ordered InTe0.5Se0.5 [P-6m2]; SevenNet-0+D3(BJ) (machine-learned potential); bulk modulus: 28 GPa
KHS [Pmc2_1], substitutional phosphorus on the sulfur site (site 2 of 2), 1 out of 8; HSE06; calculated energy gap between occupied and unoccupied states: 1.674 eV; M_tot per cell: 1 μB